Simulation summary

Mg3RhCu2In3 [P-62m] was studied in DFT-r2SCAN, where its electrons per atom (filled shells, Rh 4d) equals 8.8, its band centre from the Fermi level (filled shells, Rh 4d) equals -2.17 eV, its electrons per atom (filled shells, Cu 3d) equals 9.8, its band centre from the Fermi level (filled shells, Cu 3d) equals -3.17 eV, its electrons per atom (filled shells, In 5s) equals 1.4 and its band centre from the Fermi level (filled shells, In 5s) equals -5.71 eV.
spinel CuCrTiS4 [Imma] was studied in DFT-r2SCAN, where its electrons per atom (filled shells, Cu 3d) equals 9.6, its band centre from the Fermi level (filled shells, Cu 3d) equals -2.29 eV, its electrons per atom (filled shells, Cr 3d) equals 4.7, its band centre from the Fermi level (filled shells, Cr 3d) equals -2.64 eV, its electrons per atom (filled shells, Ti 3d) equals 2.6 and its band centre from the Fermi level (filled shells, Ti 3d) equals -3.49 eV.
CaRuSi [P4/nmm] was studied in DFT-r2SCAN, where its electrons per atom (filled shells, Ru 4d) equals 7.7, its band centre from the Fermi level (filled shells, Ru 4d) equals -2.41 eV, its electrons per atom (filled shells, Si 3p) equals 3.1 and its band centre from the Fermi level (filled shells, Si 3p) equals -3.11 eV.
Pa2NpO7 [R-3m] was studied in DFT-r2SCAN, where its electrons per atom (filled shells, Pa 6d) equals 1.5, its band centre from the valence band top (filled shells, Pa 6d) equals -4.48 eV, its electrons per atom (filled shells, Pa 5f) equals 1.4, its band centre from the valence band top (filled shells, Pa 5f) equals -2.97 eV, its electrons per atom (filled shells, Np 6d) equals 1.3 and its band centre from the valence band top (filled shells, Np 6d) equals -4.64 eV.
Ca3Ni2Sn3 [C2/m] was studied in DFT-r2SCAN, where its electrons per atom (filled shells, Ni 3d) equals 9.0, its band centre from the Fermi level (filled shells, Ni 3d) equals -1.78 eV, its electrons per atom (filled shells, Sn 5s) equals 1.7, its band centre from the Fermi level (filled shells, Sn 5s) equals -7.44 eV, its electrons per atom (filled shells, Sn 5p) equals 3.5 and its band centre from the Fermi level (filled shells, Sn 5p) equals -2.41 eV.
Within DFT-r2SCAN, Ta4Pt5Zn [P4/mmm] is found to have an electrons per atom (filled shells, Ta 5d) of 4.0, a band centre from the Fermi level (filled shells, Ta 5d) of -2.88 eV, an electrons per atom (filled shells, Pt 5d) of 8.9, a band centre from the Fermi level (filled shells, Pt 5d) of -4.36 eV, an electrons per atom (filled shells, Zn 3d) of 10 and a band centre from the Fermi level (filled shells, Zn 3d) of -7.70 eV.
Within DFT-r2SCAN, CoRh2Te4 [C2/m] is found to have an electrons per atom (filled shells, Co 3d) of 7.8, a band centre from the Fermi level (filled shells, Co 3d) of -2.32 eV, an electrons per atom (filled shells, Rh 4d) of 8.3, a band centre from the Fermi level (filled shells, Rh 4d) of -2.93 eV, an electrons per atom (filled shells, Te 5s) of 1.8 and a band centre from the Fermi level (filled shells, Te 5s) of -12.07 eV.
La3Pt4Ga4 [Immm] was studied in DFT-r2SCAN, where its electrons per atom (filled shells, La 5d) equals 2.1, its band centre from the Fermi level (filled shells, La 5d) equals -3.06 eV, its electrons per atom (filled shells, La 4f) equals 0.2, its band centre from the Fermi level (filled shells, La 4f) equals -2.31 eV, its electrons per atom (filled shells, Pt 5d) equals 8.9 and its band centre from the Fermi level (filled shells, Pt 5d) equals -3.59 eV.